Task: estimate the r2SCAN result for Ag₃Cl₅ (C2/m, No. 12) (under uniaxial strain of +3% in the [010] direction).
Answer: first-shell Ag bond distance (max.) 2.581 angstrom and average Poisson strain -0.300 %

Task: estimate the HSE06 result for Ag₂SnSe₂Te (Cmc2₁, No. 36) (pressurized to 0.5 GPa).
Answer: first-shell Ag bond distance (max.) 2.825 angstrom and change in cell volume -1.163 %